Within r²SCAN+rVV10, a surface O atom (bonded to H and Ga, and to Sn of the adsorbate; donating an H bond to O; 0.5 Å below the adsorbate-free surface's top heavy atom) beside the adsorbed product of the step O-Sn(NMe2)3* + H2O → O-Sn(NMe2)2(OH)* + HNMe2 (earlier: Sn(NMe2)4 binds at O-H and loses NMe2 as HNMe2) on hydroxylated β-Ga₂O₃(010) (5.8 terminal OH/nm², 5.8 bridging OH/nm²) (areal coverage of 0.73 per square nanometer) (remark: the product may have lower forms) is found to have a bond length O-H of 0.99 Å, a bond length O-Ga of 1.95 Å, a bond length O-Sn (to the adsorbate) of 2.11 Å and a hydrogen-bond length from H to its acceptor (donated to O) of 1.72 Å.
SiF₂I₂ on Si-terminated HfSi(210) (b < c < a setting) was studied in r²SCAN+rVV10//rev-vdW-DF2 (remark: the same calculation in rev-vdW-DF2 missed its lab check on binding energies; an adsorbate has partly split), where its harmonic free energy of adsorption at 10 Pa (200 °C) equals -0.68 eV, its harmonic free energy of adsorption at 10 Pa (300 °C) equals -0.43 eV and its harmonic free energy of adsorption at 10 Pa (400 °C) equals -0.18 eV.
Within RPBE//rev-vdW-DF2, cyclo[C(O)CHCH₂CHCHCHCHCH]_ad + O_ad → cyclo[C(O)CCH₂CHCHCHCHCH]_ad + OH_ad on the (100) surface of Rh is found to have an activation barrier from the separately adsorbed reactants of 1.01 eV.
An O atom (bonded to 1 Ga and 2 Zn at 1.81 to 1.95 Å) in amorphous gallium-zinc oxide (1:2 Ga:Zn) (pristine, quenched model 5) was studied in HSE06 on r²SCAN geometries (remark: such values missed their lab check; a learned potential made the glass), where its quadrupole coupling C_Q of ¹⁷O equals 4.56 MHz.
MoF₆* scission to MoF₅* + F* on Si-terminated Mo₃Si (110) precovered by 14.8 F nm⁻² (surface cell area 1.35 nm²) was studied in r²SCAN+rVV10//rev-vdW-DF2 (remark: the same calculation in rev-vdW-DF2 missed its lab check on clean surfaces' barriers; the layer has a lower arrangement that the search missed; the saddle has no imaginary mode on a rigid slab; the surface itself rearranges; the layer rearranges into a higher form than its reference, and a lower one may exist; may include a further rebuilding of the surface; it binds differently on the clean surface), where its energy of the transition state less that on the clean surface, both relative to the gas equals 0.99 eV.
The hydrogen–calcium complex (Hᵢ–Ca(Al)) in sapphire (alumina) (charge +2, spin 1, about C1 symmetry, nucleus: O with 3 Al at 1.86 to 1.94 Å and 1 Ca at 2.15 Å, 2.15 Å from the atom with the most spin) was studied in DD-PBE0 on HSE06 geometries, where its isotropic ¹⁷O hyperfine coupling a equals -35.5 MHz, its axial ¹⁷O hyperfine coupling b (A∥ = a + 2b) equals -33.0 MHz, its quadrupole coupling eQVzz/h of ¹⁷O equals -6.14 MHz and its net spin on the atom (in its Voronoi cell) equals 0.391 electrons.
Within HSE06, the silicon–magnesium complex (Si(C)–Mg(Si)) in 4H-silicon carbide (4H, charge -1, S = 1/2, quasi-cubic C and Si sites, approx. C_3v symmetry) is found to have a net spin on all the C atoms of 0.32 electrons, a net spin on all the Mg atoms of 0.08 electrons and a net spin on all the Si atoms of 0.60 electrons.
Within LDA on r²SCAN+rVV10 geometries, an unsupported 6-cation-layer slab model of the rutile (P42/mnm) TiO₂ (110) surface (bare 2×1 supercell of 38 Å² with 1 Ge substituting for Ti, dopants in cation layer 2 from the surface) (remark: the same calculation in r2SCAN+rVV10 missed its lab check) is found to have a segregation energy from the film's middle (negative if favorable) of -0.018 eV per Ge.